PBEsol gives the band of the scissor of SiH2 bonded to Cl and Si (one mode per cell) at the reacting site before the step SiH2Cl* → SiH* + HCl(g) (at two bonded surface atoms (Si-SiH2Cl and Si-H)) on Si(110) surface with all other sites capped by H (cell area 1.3 nm²) (remark: not checked against measurements) an infrared intensity (per cell, field normal to the surface) of 2.1 km/mol. r²SCAN+rVV10 gives the band of the O-H stretch of hydrogen-bonded OH bonded to Si (the lower in wavenumber of 2 such; one mode per cell) at the reacting site after the step O-H* + SiH3(NiPr2) → O-SiH3* + HNiPr2 on SiO2 (amorphous, surface OH: 4.1 nm⁻²) (cell area 1.5 nm²) (remark: not checked against measurements; one small patch, and a learned potential made the glass; the product may have lower forms) an infrared intensity (per cell, field normal to the surface) of 0.1 km/mol.